B on the Si site (3-fold site) in rhombohedral Si$_{2}$CGe in R3m (1 in 14) was studied in revPBE, where its DOS within ~0.4 eV of E$_{F}$ equals 0.209 states/eV per atom.
CuPt-ordered Ga$_{2}$AsSb was studied in PW91, where its DOS within ~0.4 eV of E$_{F}$ equals 0.046 states/eV per atom.